Simulation summary

Q: What does HSE give for C9H12CuN4O4 in No. 2?
A: The sizes of the largest moments within atomic spheres (Cu) is 0.74 μB.

Q: What does HSE give for WP4O12 in No. 15?
A: The sizes of the largest moments within atomic spheres (W) is 0.94 μB.

Task: estimate the HSE result for Cr3Mn13O32 in No. 12.
Answer: sizes of the largest moments within atomic spheres (Mn) 2.70 μB and sizes of the largest moments within atomic spheres (Cr) 1.77 μB

Task: estimate the HSE result for MoUCsO6 in No. 74.
Answer: sizes of the largest moments within atomic spheres (Mo) 0.49 μB and sizes of the largest moments within atomic spheres (U) 0.12 μB

Task: estimate the HSE result for Mg2Co3O8 in P63mc.
Answer: sizes of the largest moments within atomic spheres (Co) 0.82 μB and sizes of the largest moments within atomic spheres (O) 0.18 μB

Task: estimate the HSE result for CuZn3O9P2 in No. 12.
Answer: sizes of the largest moments within atomic spheres (Cu) 0.80 μB

Task: estimate the HSE result for AgF2 in No. 71.
Answer: sizes of the largest moments within atomic spheres (Ag) 0.62 μB
As measured, AgF2 (orthorhombic, Pbca) has an ordered moment of 0.66 μB (for Ag, 4.2 K).

Task: estimate the HSE result for Na2CaIrO4 in P2/m.
Answer: sizes of the largest moments within atomic spheres (Ir) 0.51 μB